KLaHf2O6 (Amm2) was studied in HSE06@PBE, where its theoretical band gap equals 5.49 eV.
ordered VW0.5Mo0.5S4 (P-6m2) (under biaxial strain of -1.5% in the (0001) plane) was studied in DFT (LDA), where its density of states within about 0.4 eV of the Fermi level equals 0.384 states/eV per atom and its largest spin moment on one atom equals 0.000 μB.
Within DFT (PBEsol), SnSi2O6 (C2) (-0.75% biaxial strain in the (001) plane) is found to have an energy relative to the unstrained cell of 0.521 meV/atom and a mean in-plane stress, positive in tension of -0.449 GPa.
Within DFT (LDA), VSn2S6 (P-3m1) (-1% uniaxial strain parallel to [11-20]) is found to have a magnetic moment of 0.11 μB per atom.
FePt2Ni3 (P4/mmm) (under biaxial strain of -1% in the (001) plane) was studied in DFT (PBEsol), where its lattice constant a equals 2.609 Å, its lattice constant c equals 10.72 Å, its density equals 14.16 g/cm³, its mean distance to the nearest neighbour equals 2.537 Å, its shortest distance from Pt to its first shell of neighbours equals 2.603 Å and its longest distance from Pt to its first shell of neighbours equals 2.634 Å.
CuBi (P6_3/mmc) (+2.4% uniaxial strain parallel to [1-100]) was studied in DFT (PBEsol), where its volume equals 20.9 Å³ per atom.
CaCdLi10 (P6/mmm) was studied in DFT (PBE), where its volume equals 22.2 Å³ per atom.
Hf5NbC6 (C2/m) (+2.4% biaxial strain in the (001) plane) was studied in DFT (r2SCAN), where its lattice constant a equals 5.773 Å, its lattice constant b equals 10.00 Å, its lattice constant c equals 5.598 Å, its density equals 11.57 g/cm³, its mean distance to the nearest neighbour equals 2.314 Å and its shortest distance from Hf to its first shell of neighbours equals 2.326 Å.
PbCd2SeTe2 (Imm2) (P = 4 GPa) was studied in HSE06@PBE, where its theoretical band gap equals 1.51 eV.
Within DFT (PBEsol), AgIn (P-6m2) is found to have a volume of 19.9 Å³ per atom.
Within PBE+D3(BJ), ordered In0.4Ga0.4Al0.2P (R3m) (P = 1 GPa) is found to have a theoretical smallest direct gap of 0.909 eV.
Within DFT (LDA), CdSnS2 (P4mm) (remark: doubtful) is found to have a density of states within about 0.2 eV of the Fermi level of 0.152 states/eV per atom.